Q: What does r2SCAN+D4 give for GeSb4Te4 (space group P-3m1)?
A: The atomic volume is 31.8 Å3/atom.

Task: estimate the r2SCAN result for Ba5GeN2 (space group P21/m).
Answer: atomic volume 35.5 Å3/atom

Task: estimate the r2SCAN result for Sc2FeRh (space group Fm-3m).
Answer: atomic volume 16.1 Å3/atom

Task: estimate the r2SCAN+U result for Cu2NiWO5 (space group P-1).
Answer: atomic volume 11.6 Å3/atom

Task: estimate the HSE06 result for Sr4Y4Mn2Fe3Zr3O24 (space group Cc).
Answer: atomic volume 12.2 Å3/atom

Task: estimate the r2SCAN result for TaIrB (space group Pnma).
Answer: atomic volume 12.5 Å3/atom

Q: What does r2SCAN+U+rVV10 give for BiCo2GaO5 (space group P21/c)?
A: The atomic volume is 13.0 Å3/atom.

Q: What does r2SCAN give for Mn3AlSi2 (space group P4mm)?
A: The atomic volume is 13.8 Å3/atom.

Q: What does r2SCAN give for NiZrWN4 (space group P4122) (no spin)?
A: The atomic volume is 11.4 Å3/atom.

Q: What does r2SCAN+rVV10 give for Pb2ZrO5 (space group P21/c)?
A: The atomic volume is 14.2 Å3/atom.

Task: estimate the r2SCAN+U result for ZnSc2GeO6 (space group P21/m).
Answer: atomic volume 10.4 Å3/atom

Q: What does r2SCAN+U give for TlNiInI6 (space group P312)?
A: The atomic volume is 40.3 Å3/atom.

Q: What does r2SCAN+rVV10 give for AuTaWTe4I (space group C2/m) (no spin)?
A: The atomic volume is 28.2 Å3/atom.

Task: estimate the r2SCAN result for V8WGe (space group R-3m) (no spin).
Answer: atomic volume 13.5 Å3/atom

Q: What does r2SCAN+rVV10 give for KBiTc2O6 (space group Pmn21)?
A: The atomic volume is 12.3 Å3/atom.

Task: estimate the r2SCAN+rVV10 result for BiCu4O3 (space group C2/m) (no spin).
Answer: atomic volume 13.1 Å3/atom

Q: What does r2SCAN+U give for NiIrO4 (space group Cmmm)?
A: The atomic volume is 10.4 Å3/atom.

Q: What does r2SCAN give for GdLuY2RuBr5 (space group P1)?
A: The atomic volume is 29.6 Å3/atom.

Task: estimate the r2SCAN result for La2Sc3Ni5 (space group P4/nmm).
Answer: atomic volume 18.5 Å3/atom

Q: What does r2SCAN give for IrZn4C3 (space group P-1)?
A: The atomic volume is 12.5 Å3/atom.

Task: estimate the r2SCAN result for Co2TiSi (space group P63/mmc).
Answer: atomic volume 12.4 Å3/atom

Q: What does r2SCAN+rVV10 give for ZnFeAuSe3 (space group P1)?
A: The atomic volume is 23.0 Å3/atom.

Task: estimate the r2SCAN+U result for Li2Fe(O2)(PO4) (space group P21/m).
Answer: atomic volume 9.9 Å3/atom

Task: estimate the r2SCAN+rVV10 result for HfO(CO3) (space group P-6m2).
Answer: atomic volume 12.6 Å3/atom

Task: estimate the r2SCAN result for LuGaO (space group R-3).
Answer: atomic volume 15.8 Å3/atom

Task: estimate the r2SCAN+U+rVV10 result for LaVF7 (space group C2/c).
Answer: atomic volume 13.6 Å3/atom

Q: What does r2SCAN give for Li4RhBeH4 (space group P4mm)?
A: The atomic volume is 8.4 Å3/atom.

Q: What does r2SCAN give for LuCr2Zn4 (space group I4/mmm)?
A: The atomic volume is 15.8 Å3/atom.

Task: estimate the r2SCANh result for CrOsO4 (space group P21/c).
Answer: atomic volume 10.3 Å3/atom

Task: estimate the r2SCAN result for CuHfVO5 (space group P-1).
Answer: atomic volume 10.6 Å3/atom

Task: estimate the r2SCAN+rVV10 result for TaNb2Te5 (space group C2/m).
Answer: atomic volume 26.7 Å3/atom

Q: What does PBEsol give for Ni4SbAs3 (space group Pmmn)?
A: The atomic volume is 14.6 Å3/atom.